First-principles data

Formula  Case  Method  Remark  log10 P at 25 °C for that cell (dilute-gas permeability P in mol/(m·s·Pa))  log10 P at 200 °C for that cell (dilute-gas permeability P in mol/(m·s·Pa))  log10 P at 400 °C for that cell (dilute-gas permeability P in mol/(m·s·Pa))  log10 P at 900 °C for that cell (dilute-gas permeability P in mol/(m·s·Pa))
amorphous SiO2  one He atom, at one cell's bottleneck, in a ring of 7 Si and 7 O atoms, centred 2.29 Å from the nearest atom of the undisturbed glass, closest contact He to O 2.38 Å  transition-state theory on r2SCAN+rVV10  not checked against measurements; a learned potential made the glass; uncertain by an order of magnitude or more  -16.6  -15.3  -14.6  -13.9